Calculated properties

Task: estimate the r2SCAN+rVV10 result for YGaMoO6 (Pna21, No. 33).
Answer: volume 11.3 Å³/atom

Task: estimate the r2SCAN+rVV10 result for SnGe2Sb (P-3m1, No. 164).
Answer: density 6.21 g/cm³, energy above competing phases 37 meV/atom, cohesive energy 3.57 eV/atom and states at Fermi level 0.20 per eV per atom